Compound, Space group, Theory, Result
C8H16CuIN4S2, #15, r2SCAN+rVV10, mean electron effective mass 2.90 electron masses
CaCdP2O7, #2, r2SCAN, "electrons per atom (filled shells, Cd 4d) 10; band centre from the valence band top (filled shells, Cd 4d) -5.89 eV; electrons per atom (filled shells, P 3p) 1.1; band centre from the valence band top (filled shells, P 3p) -5.15 eV; electrons per atom (filled shells, O 2p) 5.1; band centre from the valence band top (filled shells, O 2p) -2.80 eV"
Y2S3, Pnma, r2SCAN, elastic constant (C44) 53.1 GPa; elastic constant (C55) 45.5 GPa; elastic constant (C66) 41.7 GPa
RbCr2Cl6, #162, r2SCAN+U+rVV10, volume 27.7 Å³ per atom